reaction CHCHCO* + O* → CCHCO* + OH* on the Ru(0001) surface by r2SCAN+rVV10//rev-vdW-DF2 (remark: not checked against measurements) => reaction energy for separately adsorbed reactants and products 0.57 eV